DFT results

crystal; space group; system; functional; remark; γ_surf [J/m²]; experimental value
InGa₂AlP₄(010) surface; #8; 4.0 Å thick layer; MACE-MPA-0 (machine-learned potential); -; 0.60; -
fcc silver(110) surface; -; 4.2 Å thick layer; SCC-DFTB (tight binding); -; 1.27; Ag (Fm-3m): mean surface energy 1.12 J/m² (at the melting point)
Ba₄HgCdSn₂(101̄0) surface; #166; 6.9 Å thick layer; r²SCAN+rVV10; -; 0.65; -
Ba₂PCl(112̄0) surface; #166; 9.1 Å thick layer; DFT (LDA); -; 0.68; -
beta-mercury sulfide(110) surface; -; 8.3 Å thick layer; DFT-r2SCAN; -; 0.21; -
Sr2Pt2Cd; Immm; (100) surface, 4.5 Å film; DFT-PBEsol; -; 0.78; -
ilmenite lithium niobate(101̄1) surface; -; 8.7 Å thick layer; DFT-PBE; -; 0.63; -
IGZO(112̄0) surface; #160; 6.6 Å thick layer; DFT-PBEsol; -; 1.09; -
orthorhombic platinum silicide(100) surface; -; 14.0 Å thick layer; DFT-PBEsol; -; 1.74; -
SnSi₂CGe₂(100) surface; #44; 3.8 Å thick layer; DFT-PBEsol; doubtful: it includes the strain energy of another functional's geometry; 0.96; -
lautite (CuAsS); -; (100) surface, 22.9 Å thick layer; DFT-PBE; -; 0.33; -
alumina(010) surface; #58; 9.7 Å thick layer; DFT-PBE; -; 1.57; Al2O3 (phase not stated): mean surface energy 0.905 J/m² (polycrystal)
TaW₆(001) surface; #12; 14.0 Å thick layer; DFT-PBEsol; -; 4.10; -
ScIn2N3; Cmc21; (100) surface, 5.3 Å film; PET-OMat-S+D3(BJ) (machine-learned potential); -; 1.68; -
GeMg₂Se₃(112̄0) surface; #164; 7.9 Å thick layer; DFT-PBE; -; 0.39; -
rock-salt scandium nitride(001) surface; #225; 20.3 Å thick layer; PET-MAD-S 1.6+D3(BJ) (machine-learned potential); -; 1.83; -
Cd₂Hg₂ZnTe₅(112̄0) surface; #160; 6.9 Å thick layer; DFT (LDA); doubtful: it includes the strain energy of another functional's geometry; 0.31; -
ordered Mg₀.₅Cd₀.₅S(112̄0) surface; #156; 4.1 Å thick layer; DFT-PBEsol; -; 0.50; -
TaWN₂(100) surface; #31; 9.2 Å thick layer; DFT-PBEsol; -; 1.59; -
ZrVSe₄(010) surface; #7; 12.6 Å thick layer; DFT-PBEsol; -; 0.96; -
BaCu(101̄0) surface; #194; 11.6 Å thick layer; DFT-r2SCAN; -; 0.62; -
chromium(II) fluoride(010) surface; #14; 9.3 Å thick layer; PBE+U; -; 0.86; -
VMoAs₂(101̄0) surface; #164; 8.6 Å thick layer; PET-OMat-S (machine-learned potential); -; 1.12; -
GaAl₂P₂As(010) surface; #44; 11.8 Å thick layer; PET-MAD-S 1.6 (machine-learned potential); -; 1.03; -